Calculated properties

| Compound | Space group | System | Theory | Remark | Result |
|---|---|---|---|---|---|
| orthorhombic Na3FeAs2 (sodium iron arsenide) | Ibam, No. 72 | - | PBE | - | lattice constant a 7.012 Å; lattice constant b 13.45 Å; lattice constant c 5.914 Å |
| CaBr2 | R-3m | on the lattice of SrBr2 | r²SCAN+rVV10 | - | hole mass (harmonic mean over directions) 1.199 m_e |
| HfTiRh6 | P4/mmm | +1.2% biaxial strain in the (001) plane | HSE06 | - | density of states within about 0.2 eV of the Fermi level 0.641 states/eV per atom; energy relative to the unstrained cell 4.805 meV/atom; mean in-plane stress, positive in tension 4.303 GPa |
| rhombohedral TiV3C3 (titanium vanadium carbide) | R3m, No. 160 | +3% biaxial strain in the (0001) plane | CHGNet 0.3.0 (machine-learned potential) | - | volume 10.6 Å³/atom |
| monoclinic C12H6N2O2S2 | P21/c, No. 14 | at 4 GPa | rev-vdW-DF2 | - | calculated smallest direct gap 0.893 eV |
| hexagonal Pt2SnSi2 (platinum tin silicide) | P63/mmc, No. 194 | - | LDA | - | density of states within about 0.2 eV of the Fermi level 0.295 states/eV per atom |
| CS2 | P42/mnm | at 1 GPa | HSE06 | - | calculated smallest direct gap 3.503 eV |
| orthorhombic Al4CO4 | Cmc21, No. 36 | +2% biaxial strain in the (001) plane | r2SCAN | doubtful: two programs disagree under PBEsol | energy relative to the unstrained cell 7.624 meV/atom |